Computed values

- orthorhombic Cs2AuBi (Cmcm, orthorhombic): OFR2 atomic volume 42 Å³ per atom
- L21 TiRu2Ge: DFT-HSE06 (remark: without LO-TO splitting) highest optical phonon frequency at Γ 266 cm^-1
- monoclinic TiMoGeSi3 (C2, monoclinic): DFT-r2SCAN atomic volume 14 Å³ per atom
- orthorhombic Ge3Se (Cmcm, orthorhombic): optPBE-vdW atomic volume 22 Å³ per atom
- RbCs2P (Fm-3m): DFT-r2SCAN mass per unit volume 3.981 g/cm³, avg. NN distance rNN 3.727 Å, lattice parameter a 8.608 Å, average of the 8 shortest interatomic distances from the Cs site 3.727 Å
- C15b Laves phase MgCu4Sn, (001) in-plane biaxial strain of -2%: r2SCAN+rVV10 density of states within about 0.2 eV of the Fermi energy 0.141 states/eV per atom, strain-induced change in total energy 8.356 meV/atom, average in-plane normal stress (+ tensile, − compressive) -4.900 GPa
- trigonal AlIn5P6 (P-31m, trigonal): DFT-PBEsol transverse elastic wave velocity in the polycrystal 2.338 km s⁻¹, ΘD (elastic) 288.5 K
- NaAgMgSiTe4 (I-4): DFT-r2SCAN (remark: doubtful) directionally averaged hole effective mass (harmonic mean) 0.700 mₑ